r2SCAN meta-GGA run on tetragonal Li6Nb4Mn5H30 [I4], (211) facet finished: surface energy = 0.65 J m⁻²
r2SCAN meta-GGA run on cubic Ti8Cr4InSn3 [P-43m] finished: mass density = 6.35 g/cc, energy above the convex hull of competing phases = 11 meV per atom, cohesion energy = 4.23 eV per atom, N(EF) = 0.42 per eV per atom
HSE06 with spin-orbit coupling run on monoclinic SrSb2 [P2_1/m] finished: minimum direct gap minus fundamental gap from HSE06 with spin-orbit coupling = 0.00 eV, decrease in the HSE06 bandgap on including SOC = -0.13 eV, band gap calculated using HSE06 without spin–orbit coupling = 0.00 eV
r²SCAN+U run on tetragonal BaMnO2 [I-42d] finished: mass density = 5.54 g/cc
DD-RSH-CAM run on monoclinic AlPO4 [Cc] finished: computed bandgap = 10.80 eV [measured: AlPO4 (phase not stated): optical gap 8.1 eV]
r2SCAN meta-GGA run on tetragonal Hf3Si5 [I4_1/amd] finished: mean atomic volume = 16.4 Å³/atom
r2SCAN meta-GGA run on trigonal Lu4O5 [P-3] finished: ΔEf = -3.49 eV per atom
HSE06 hybrid DFT run on tetragonal Li2MnF3 [P4/mmm] finished: ΔEf = -2.61 eV per atom
DFT (PBEsol) run on rhombohedral Zr2Nb4Mn7 [R-3m], (11-20) facet, spin-unpolarized finished: surface energy = 2.86 J m⁻²
r2SCAN meta-GGA run on tetragonal Ti2Mn4AlSi [P4/mmm], (100) facet finished: surface energy = 1.79 J m⁻²
r2SCAN meta-GGA run on orthorhombic SrCu4O3 [Pmmm] finished: ΔEf = -1.10 eV per atom
r²SCAN+U run on trigonal BaFe4O7 [P-31c] finished: ΔEf = -1.99 eV per atom
r²SCAN+U run on triclinic MgFe2Al2HfV2O12 [P1] finished: ΔEf = -2.75 eV per atom
r²SCAN+rVV10 run on triclinic Pd2Sn2S15 [P1] finished: mean atomic volume = 23.8 Å³/atom
r2SCAN meta-GGA run on BaAg3P [Cmcm], no spin finished: mean atomic volume = 22.6 Å³/atom
r²SCAN+U run on triclinic Cu3NiO5 [P-1] finished: highest magnetic moment on any atom = 1.62 μB, magnetization = 0.00 T, E(lowest non-FM order) − E(FM) = -32 meV per magnetic atom
r2SCAN meta-GGA run on Y4CoSi2 [C2/m] finished: highest magnetic moment on any atom = 1.20 μB, magnetization = 0.00 T, absolute DOS spin polarization at EF = 0.00 %, E(lowest non-FM order) − E(FM) = -30 meV per magnetic atom
r²SCAN+rVV10 run on monoclinic BiNbSe4 [P2/c] finished: mass density = 7.17 g/cc, energy above the convex hull of competing phases = 121 meV per atom, cohesion energy = 3.94 eV per atom, N(EF) = 0.28 per eV per atom
r2SCAN meta-GGA run on KGaO2 [I-42d], (102) surface (remark: perhaps lowered by a distortion) finished: surface energy = 1.10 J m⁻²
r²SCAN+U run on trigonal Ca2VO3 [P-3m1], (10-12) facet finished: IP = 1.96 eV
r²SCAN+rVV10 run on monoclinic Se2S [C2] finished: mass density = 4.04 g/cc, energy above the convex hull of competing phases = 35 meV per atom, cohesion energy = 2.79 eV per atom
r²SCAN+rVV10 run on triclinic In3C5F5 [P1] finished: ΔEf = -1.43 eV per atom
r2SCAN meta-GGA run on BeAlB [F-43m] finished: mass density = 2.56 g/cc, cohesion energy = 4.61 eV per atom, N(EF) = 0.013 per eV per atom
r2SCAN meta-GGA run on monoclinic BeB2O4 [P2_1/m] finished: mean atomic volume = 7.1 Å³/atom
r2SCAN meta-GGA run on SmTc3B2 [P6/mmm] (remark: 4f moments left out) finished: highest magnetic moment on any atom = 0.58 μB, magnetization = 0.00 T, absolute DOS spin polarization at EF = 0.00 %, E(lowest non-FM order) − E(FM) = -21 meV per magnetic atom
HSEsol run on La7Bi2Br6 [Fm-3m] finished: magnetic moment per atom = 0.00 Bohr magnetons per atom
r2SCAN meta-GGA run on cubic RhCuZn2 [Fm-3m] finished: mass density = 9.56 g/cc, energy above the convex hull of competing phases = 52 meV per atom, cohesion energy = 3.38 eV per atom, N(EF) = 0.39 per eV per atom
r²SCAN+rVV10 run on monoclinic SrHfS4 [P2_1], (111) facet (remark: perhaps lowered by a distortion) finished: surface energy = 0.69 J m⁻²
r2SCAN meta-GGA run on orthorhombic MoPO4 [Pnma] finished: shear modulus μ = 74 GPa, Young's modulus E = 185 GPa
r2SCAN meta-GGA run on WMo3 [Fm-3m] finished: bulk elastic modulus = 285 GPa
r2SCAN meta-GGA run on orthorhombic Zn2RhO4 [Imma] finished: magnetic moment per atom = 0.14 Bohr magnetons per atom
r²SCAN+U run on CdInTiF6 [P1] (remark: the magnetic order is undecided) finished: magnetic moment per atom = 0.11 Bohr magnetons per atom